DFT results

- tetragonal CHf2In2Ti4 [#139], (101) slab, 4.9 Å thick: PET-OMAD-S (machine-learned potential) surface energy 1.6 J/m²
- triclinic Ag7Al3 [#2], (001) slab, 14.0 Å thick: HSE (remark: doubtful: it includes the strain energy of another functional's geometry) surface energy 1.2 J/m²